Calculated properties

compound; space group; method; result
InGaSn; I4mm; r²SCAN; "imaginary dielectric function ε2 (interband only) at 3 eV 5.5; imaginary dielectric function ε2 (interband only) at 5 eV 1.2"
PdAgAu; C2/m; r²SCAN; "imaginary dielectric function ε2 (interband only) at 0.5 eV 36; imaginary dielectric function ε2 (interband only) at 0.75 eV 28; imaginary dielectric function ε2 (interband only) at 1 eV 20; imaginary dielectric function ε2 (interband only) at 1.25 eV 21; imaginary dielectric function ε2 (interband only) at 1.5 eV 20; imaginary dielectric function ε2 (interband only) at 2 eV 17"